DFT results

Compound & System & Functional & Remark & Result \\
\hline
C_O near the a-Al$_2$O$_3$/a-InGa$_3$Zn$_2$O$_8$ interface & 1.0 Å from interface 1 on the amorphous InGa$_3$Zn$_2$O$_8$ side & hybrid DFT (HSE06) & one site in one model; a metastable level; the glass itself may hold the carrier; a nearby site is lower; a lower state of another sort isn't counted; includes a wider rearrangement of the stack; an unsure charge correction; this method missed its lab check & thermodynamic transition level ε(+4/+3) relative to the valence band maximum of amorphous InGa$_3$Zn$_2$O$_8$ 2.64 eV \\
In on Hf's site near the interface of amorphous HfO2 on amorphous InGa3Zn2O8 & 5.7 Å into the amorphous HfO2 from interface 2, at a site bonded to 7 O & HISS & one site in one model; includes a wider rearrangement of the stack; involves a charge at which the stack's own anions bond to each other; not converged with the cell's size; the same calculation in HSE06 missed its lab check & thermodynamic transition level ε(+1/-1) relative to the valence band maximum of amorphous InGa$_3$Zn$_2$O$_8$ 1.45 eV \\